Calculated properties

r2SCAN+D3(BJ)-ATM gives a neutral Ga vacancy (site 3 of 3) in Ga3Al3P4As2 (space group Cm) (36-atom cell, from the pure elements) (remark: doubtful: it includes the strain energy of another functional's geometry) a formation energy of 4.5 eV.
DFT (r2SCAN) predicts that a neutral vacant hafnium site (VHf) in MgHfRhGa (space group F-43m, cubic) (supercell of 32 atoms) has a mean outward shift of the defect site's first shell of neighbours of -0.471 Å and a largest shift of a host atom of 0.903 Å.
r2SCAN+D3(BJ)+SOC gives Au substituting for Ir (site 1 of 2) in Ru3Ir2 (space group P-6m2) (25% Au) a density of states within about 0.4 eV of the Fermi level of 0.907 states/eV per atom.
hybrid DFT (HSE06) gives the (001) face of YScN2 (space group I41/amd, tetragonal) (7.0 Å slab) a mean distance to the nearest neighbour of 2.223 Å, a distance between the film's outermost nuclei of 4.815 Å and a shortest distance between two atoms of 2.098 Å.
optPBE-vdW gives a neutral vacant yttrium site (VY) in Y2Ir4GaGe3 (space group P-4m2, tetragonal) (supercell of 30 atoms) a density of states within about 0.4 eV of the Fermi level of 0.464 states/eV per atom.
DFT (LDA) gives gallium incorporated on the germanium sublattice (GaGe) in zirconium monogermanide (ZrGe) (space group Pnma, orthorhombic) (1 out of 16) (remark: doubtful: it includes the strain energy of another functional's geometry) a substitution energy of 0.1 eV.
DFT (r2SCAN) predicts that the (010) face of Ti4CoAl3 (space group Cm, monoclinic) (4.5 Å slab) has a work function of 3.5 eV.
hybrid DFT (HSE06) predicts that Pb7SnSe3Te5 (space group P1) has a calculated widest gap near the Fermi level of 0.461 eV and a calculated gap between filled and empty levels of 0.461 eV.
MACE-MPA-0 (machine-learned potential) gives GaAl2B2N5 (space group Imm2, orthorhombic) a volume of 9 Å³ per atom.
WC gives neutral antisite yttrium on the scandium sublattice (YSc) in YSc2InN (space group P4/mmm, tetragonal) (supercell of 30 atoms) a density of states within about 0.4 eV of the Fermi level of 0.473 states/eV per atom.
PBEsol+SOC gives manganese aluminum (MnAl) (space group Pmma, orthorhombic) a net magnetic moment of 1.1 μB per atom.
DFT (r2SCAN) predicts that a neutral Sr interstitial in Sr4RuGaO8 (space group Cmmm) (28-atom cell) (remark: not the ground state) has a net spin moment of the cell of 4 μB and a largest spin moment on one atom of 1.202 μB.